compound	system	theory	remark	result
P21/c monoclinic phase of ZrO2 with La dopants on 6.25% of cation sites and Nb co-dopants on 6.25%	Zr28La2Nb2O64 SQS supercell, one configuration, matched to the polar phase's (001) plane at +2% biaxial strain, own lowest-energy orientation	r²SCAN+rVV10	not checked against measurements	mean static permittivity (at fixed strain) 22.1; static permittivity normal to the film (at fixed strain, with its long axis in the film's plane and its twofold axis in the film's plane) 25.7; mean optical permittivity 4.92; lowest principal static permittivity (at fixed strain) 17.7; middle principal static permittivity (at fixed strain) 22.2; highest principal static permittivity (at fixed strain) 26.4
monoclinic (P21/c) Hf0.5Zr0.5O2 with Sc on 12.5% of the cation sites and compensating vacancies on 3.12% of the O sites	clamped to the polar phase's (001) plane at +2% biaxial strain, in its own lowest orientation, one quasi-random Hf14Zr14Sc4O62 cell	LDA	not checked against measurements	mean static permittivity (at fixed strain) 17.7; static permittivity normal to the film (at fixed strain, with its long axis in the film's plane and its twofold axis in the film's plane) 19.4; mean optical permittivity 5.02; lowest principal static permittivity (at fixed strain) 15.3; middle principal static permittivity (at fixed strain) 18.2; highest principal static permittivity (at fixed strain) 19.5
Mg-doped m-Hf0.5Zr0.5O2 (P21/c), 3.12 cat% Mg, with 1.56% compensating O vacancies	Zr16Hf15MgO63 SQS supercell, one configuration, matched to the polar phase's (111) plane at +1% biaxial strain, own lowest-energy orientation	LDA	not checked against measurements	mean static permittivity (at fixed strain) 19.3; static permittivity normal to the film (at fixed strain, with its long axis at about 55° to the film's normal, its twofold axis at about 55° to the film's normal and the normal within its obtuse angle) 20.6; mean optical permittivity 5.26; lowest principal static permittivity (at fixed strain) 17.1; middle principal static permittivity (at fixed strain) 19.7; highest principal static permittivity (at fixed strain) 21.1
monoclinic Hf0.5Zr0.5O2 (P21/c) alloyed with Ce at 9.38% of the metal sites	0 GPa, Zr15Hf14Ce3O64 quasirandom supercell, single configuration	PBEsol	-	mean static permittivity (at fixed strain) 20.8; lowest principal static permittivity (at fixed strain) 17.5; middle principal static permittivity (at fixed strain) 21.3; highest principal static permittivity (at fixed strain) 23.5